Calculated properties

vdW-DF2 run on Al4SnSb (P4/mmm) finished: heat of formation = 0.15 eV per atom
HSE06 run on SnPtO4 (I41md) finished: heat of formation = -1.08 eV per atom
PET-OMAD-S+D3(BJ) (machine-learned potential) run on triclinic AlInCuLiTeS3 (P1) finished: heat of formation = -0.78 eV per atom
r2SCAN run on tetragonal Sn8Au2PdNi (I4/mmm) finished: heat of formation = -0.12 eV per atom
r²SCAN+SOC run on tetragonal GaMoTa2 (P4/mmm) finished: heat of formation = -0.21 eV per atom
optB88-vdW run on tetragonal GaCsS2 (I4/mcm) (remark: doubtful: it includes the strain energy of another functional's geometry) finished: heat of formation = -1.12 eV per atom
OFR2 run on cubic NbHfSrBaO6 (F-43m) (remark: doubtful: it includes the strain energy of another functional's geometry) finished: heat of formation = -3.22 eV per atom
AM05 run on tetragonal ZnCu5Se (P4/mmm) finished: heat of formation = 0.00 eV per atom
vdW-DF-C09 run on monoclinic NiZr2Si (P21/m) (remark: doubtful: it includes the strain energy of another functional's geometry) finished: heat of formation = -0.72 eV per atom
MS1 run on trigonal IrRbS2 (P-3m1) finished: heat of formation = -0.62 eV per atom
rMS-RPBEl run on orthorhombic SrBa3SSe3 (Pmmm) finished: heat of formation = -2.10 eV per atom
BLYP run on trigonal SnZr2Ba3O9 (P-3m1) (remark: doubtful: it includes the strain energy of another functional's geometry) finished: heat of formation = -3.16 eV per atom
r2SCAN run on tetragonal Ga7As6P (I-4m2) finished: heat of formation = -0.46 eV per atom
rVV10 run on tetragonal InSe (I4/mmm) finished: heat of formation = -0.45 eV per atom [experimental value: InSe (phase not stated): formation enthalpy -28.2 kcal/mol, or -0.611 eV/atom (298 K, combustion calorimetry)]
r2SCAN run on monoclinic ZnBa2O2BrCl (Cm) finished: heat of formation = -2.50 eV per atom
r2SCAN run on BaZnH2O2At2 (Cm) finished: heat of formation = -1.52 eV per atom
LDA run on tetragonal ordered Sr0.8Ca0.2Te (I4/mmm) (remark: doubtful: it includes the strain energy of another functional's geometry) finished: heat of formation = -1.73 eV per atom
AM05 run on MnOs2Al3 (Cmmm) (remark: doubtful: it includes the strain energy of another functional's geometry) finished: heat of formation = -0.33 eV per atom
HSE06 run on Ga2B2As3Sb (R3m) finished: heat of formation = -0.04 eV per atom
HSE06 run on tetragonal ordered Ta2.5Nb0.5Si (P-4m2) finished: heat of formation = -0.35 eV per atom
mBEEF run on BaCaCdP2 (Cmc21) (remark: doubtful: it includes the strain energy of another functional's geometry) finished: heat of formation = -1.07 eV per atom
PET-MAD-S 1.6 (machine-learned potential) run on triclinic Na2HPS4 (P1) finished: heat of formation = -0.79 eV per atom
r2SCAN run on CrMn2Ga (Fm-3m) (remark: doubtful: the run may have ended in a false, metastable or unconverged electronic or spin state) finished: heat of formation = 0.23 eV per atom
PBEsol run on cubic Pt2Nb (Fd-3m) finished: heat of formation = -0.30 eV per atom
r2SCAN run on monoclinic Cd2Zn3S2Te3 (Cm) finished: heat of formation = -0.66 eV per atom
PBEsol run on tetragonal ordered In0.75Ga0.25Sb (P-4m2) finished: heat of formation = -0.08 eV per atom
r²SCAN+D3(BJ) run on NaCl-type MgSe finished: heat of formation = -1.49 eV per atom [experimental value: formation enthalpy -272 kJ/mol (NaCl type (B1), 298 K)]
PBEsol run on trigonal MnBaCs2Br6 (P-3m1) finished: heat of formation = -1.72 eV per atom
PBEsol run on Sr4Ir4AlSnSi2 (I4mm) finished: heat of formation = -0.62 eV per atom
SCAN run on hexagonal MgNaP (P-6m2) finished: heat of formation = -0.55 eV per atom
WC run on hexagonal Hf2OS (P63/mmc) finished: heat of formation = -1.83 eV per atom
r2SCAN run on tetragonal Rh2Zr2AsP (P-4m2) finished: heat of formation = -1.17 eV per atom